Computed values

At the harmonic transition-state theory on r²SCAN+rVV10//rev-vdW-DF2 level, Mo(NH)Cl₄* dissociation to MoCl₄* + NH* on β-Mo₂N(001) (Mo/N termination) (remark: the same calculation in rev-vdW-DF2 missed its lab check on barriers; may include the slab's own magnetism) shows a log10 of the reverse rate constant in s⁻¹ at 300 °C, per site at unit coverages of -3.5.

According to optB88-vdW//rev-vdW-DF2, the reaction MoO2(C2H5)Br* → MoO2Br* + C2H5* on Mo(110) (remark: the same calculation in rev-vdW-DF2 missed its lab check) has an activation barrier relative to the adsorbed reactant of 0.57 eV.

At the DFT (PBEsol) level, polar orthorhombic (Pca21) ZrO2 with Gd on 12.5% of the cation sites and Nb on 12.5% of the cation sites (stress-free, one quasi-random Zr24Gd4Nb4O64 cell) (remark: not checked against measurements) shows a tr(ε∞)/3 of 5.62.

At the r²SCAN+rVV10 level, a free-standing (01-11) film of 6 cation layers cut from hexagonal (P-3m1) La2O3 (3.9 x 3.9 x 6.1 Å reference cell for hkl, uncovered surfaces) (remark: not checked against measurements; the k-mesh can miss a band edge) shows an E_vac − E_CBM(bulk) averaged over both faces of 1.01 eV.

According to RPBE, diffusion of the interstitial H in bulk MnP-type NiSi (remark: not checked against measurements) has a migration barrier Em of 0.26 eV.

At the HISS level, missing O atom with H added, near the boundary of amorphous HfO₂ on amorphous InGa₃Zn₂O₈ (a-HfO₂ side of interface 2, d = 0.1 Å) (remark: one site in one model; shallow levels aren't counted; the passivant doesn't stay bonded at the defect; a nearby site is lower; a lower state of another sort isn't counted) shows an equilibrium charge state for EF = E_VBM of a-InGa₃Zn₂O₈ of 3 e and a thermodynamically stable charge state for EF at the a-InGa₃Zn₂O₈ CBM of 1 e.

At the RPBE//rev-vdW-DF2 level, a cubic cobalt monosilicide(110) slab (space group P2₁3) (outer planes as cut: Si/CoSi/Co/Co at depths of 0.0/0.6/1.2/1.5 Å) (remark: not checked against measurements) shows an E_vac − EF of 4.88 eV. Measurements on CoSi (P213) find a work function of 4.87 eV (polycrystal).

At the HSE06 on r²SCAN geometries level, an ordered alloy with Al on 1 of 16 Si sites in silicon (space group Fd3̄m) (F4̄3m Si₁₅Al cell, zero net charge, [111] tensile loading, transverse and shear stresses relaxed) (remark: not checked against measurements; a rough estimate, from a coarse k-mesh; earlier instabilities weren't tested) shows an estimated ideal tensile strength σ_ideal at the r2SCAN peak-stress strain of 21.0 GPa.

At the RPBE on r²SCAN geometries level, Tiᵢ diffusion in cubic tungsten mononitride (space group Pm3̄m) (remark: not checked against measurements; a lower path may be missing) shows a migration barrier in all three dimensions of 6.05 eV and a transition-state solution energy of Ti, highest saddle, vs. elemental bulk Ti of 3.83 eV.

According to optB88-vdW//r²SCAN+rVV10, the reaction N-H* + SiH4 → N-SiH3* + H2 on a-Si₃N₄ slab terminated by NH₂ (4.3 nm⁻²) and NH (4.3 nm⁻²) (1.16 nm² surface unit cell) (remark: r2SCAN+rVV10 missed its lab check on barriers; its edge-sharing tetrahedra may be unusually reactive; one patch of a glass that a learned potential made; the saddle may be that of another motion; the slab has a lower form) has a surface reaction barrier starting from the adsorbed state of 1.51 eV and a ΔE‡ relative to the separated reactants of 1.07 eV.

At the DFT (r2SCAN) level, the Σ5(310)[001] STGB in fcc Ir shows a min. Ir-Ir interatomic distance, d_min of 2.50 Å.

According to hybrid DFT (HSE06), H at an interstitial site in amorphous In-Zn oxide (In:Zn = 1:2 at. ratio) (realization no. 5 of the 156-atom cell) (remark: a learned potential made the glass; not checked against measurements; the RPA puts such levels lower in energy) has a depth of the (+1/-1) level below the conduction band edge with each charge state at its most stable site and only the hydride counted at -1 of -1.18 eV.

According to DFT (r2SCAN), a Ga atom (neighbours O at 1.82, 1.84 and 1.88 Å; nearest metal Ga at 2.74 Å; 1.58 Å from the defect) with the most spin in its sphere at an O vacancy (charge +1; the missing O was bonded to 3 Ga; nearest metals Ga at 1.6 Å, Ga at 1.9 Å, Ga at 2.1 Å, Zn at 3.2 Å and Ga at 3.2 Å) in non-crystalline Ga-Zn oxide of metal composition Ga:Zn = 2:1 (remark: not checked against measurements; a learned potential made the glass; this method's Ga and In couplings were 30 to 70% too small in two measured radicals; the isotropic part lacks core polarization; this form is never the stable one in HSE06) has an isotropic hyperfine parameter for ⁶⁹Ga of 1323 MHz, a smallest-magnitude principal value of the ⁶⁹Ga hyperfine tensor of 1267 MHz, a principal value of A(⁶⁹Ga) with the second-largest magnitude of 1270 MHz and a largest-magnitude principal component of the gallium-69 hyperfine interaction of 1430 MHz.

According to r²SCAN+rVV10 on rev-vdW-DF2 geometries, an ordered monolayer of the phosphonic acid C4H11O3P (R-PO(OH)2 → RPO3H* + H*, R = butyl, H* on a surface anion) on unmodified Cu₂O (111) surface (remark: not checked against measurements; a non-stoichiometric surface may be more stable; a small difference, which magnifies errors; at one density or more, not every molecule is bonded to the surface; at one density or more, protons moved, so the layer isn't quite the equation's product; at one density or more, includes a rearrangement of the surface) has a reaction energy ΔEr per molecule inserted into the monolayer (from 3.23 to 4.84 molecules/nm², negative if downhill) of -1.9 eV.

According to rev-vdW-DF2//r²SCAN+rVV10, the reaction RuCp2 → C10H9Ru* + H* (by C-H scission; RuCp2 = bis(cyclopentadienyl)ruthenium) at a full inhibitor layer of ethanol (bound by EtOH → C2H5O* + ½ H2; 5.7 per nm²) on bare Ru(0001) (1.57 nm² cell) (remark: not checked against measurements; the inhibitors move aside, over an unknown barrier) has a final-state energy with products adsorbed, relative to reactants at infinite separation of 0.41 eV.

According to harmonic transition-state theory on RPBE//rev-vdW-DF2, Ir(CH₂CHCH₂)₃(ads) → Ir(CH₂CHCH₂)₂(CH₂CHCH)(ads) + H(ads) on Si-terminated IrSi(011) (axes b < a < c) has a log10 of the forward rate constant in s⁻¹ at 200 °C of 2.0, a log10 of the forward rate constant in s⁻¹ at 300 °C of 3.9, a log10 of the forward rate constant in s⁻¹ at 400 °C of 5.3, a log10 of the reverse rate constant in s⁻¹ at 300 °C, per site at unit coverages of -1.2 and a base-10 logarithm of the reactive sticking coefficient at 300 °C of -9.6.